Simulation summary

Li2Pt2Ti2O9 (P-3c1) by r²SCAN → mass per unit volume 6.83 g/cm³, signed distance to the hull of all other phases (positive above) 29 meV/atom, cohesive energy Ec 5.33 eV/atom
triclinic Ge4Te3Se4 (No. 2), no spin by r2SCAN+rVV10 → mass per unit volume 5.17 g/cm³, cohesive energy Ec 3.28 eV/atom
Nb7C6 (R-3m) by r²SCAN → mass per unit volume 7.74 g/cm³, signed distance to the hull of all other phases (positive above) 54 meV/atom, cohesive energy Ec 7.62 eV/atom, electronic DOS g(EF) 0.38 per eV per atom
rhombohedral Cu3S2 (No. 155) by r²SCAN → mass per unit volume 5.60 g/cm³, signed distance to the hull of all other phases (positive above) 46 meV/atom, cohesive energy Ec 3.74 eV/atom, electronic DOS g(EF) 0.54 per eV per atom
MnN (Cm) by r²SCAN → mass per unit volume 6.10 g/cm³, signed distance to the hull of all other phases (positive above) 22 meV/atom, cohesive energy Ec 4.57 eV/atom, electronic DOS g(EF) 0.29 per eV per atom
CaGeO3 perovskite (No. 62) by r²SCAN → mass per unit volume 5.14 g/cm³, signed distance to the hull of all other phases (positive above) 60 meV/atom, cohesive energy Ec 5.34 eV/atom; vs observed: density = 5.17 g/cm³ (perovskite)
triclinic GdAg24AlRh6F48 (No. 1) by r²SCAN → mass per unit volume 6.49 g/cm³, signed distance to the hull of all other phases (positive above) 15 meV/atom, cohesive energy Ec 3.56 eV/atom
orthorhombic MgNb2Se4 (No. 60) by r²SCAN → mass per unit volume 6.00 g/cm³, signed distance to the hull of all other phases (positive above) 39 meV/atom, cohesive energy Ec 4.65 eV/atom